DFT results

ΔSCF with r²SCAN run on C_B(0,0)–C_N(0,0)–O_N(-1,0)–Be_B(1,0) defect complex in hBN under (+0.7, +0.7)% strain finished: T1 energy above the ground state = 2.85 eV